wurtzite Al<sub>0.67</sub>Sc<sub>0.33</sub>N alloyed with Y at 16.7% of the cation sites, (0001) film, 0% epitaxial strain, one Al<sub>24</sub>Sc<sub>16</sub>Y<sub>8</sub>N<sub>48</sub> SQS supercell / r2SCAN+rVV10 (remark: this method missed its lab check) / electromechanical coupling coefficient k_t²: 26.9 %
Ti5Si3 (P63/mcm), Ti vacancy / PBEsol + transition-state theory with r2SCAN vibrations (remark: the same calculation in r2SCAN missed its lab check on diffusion in compounds) / base-10 logarithm of the point-defect diffusivity (cm²/s) at 300 °C for migration within the basal plane: -27.3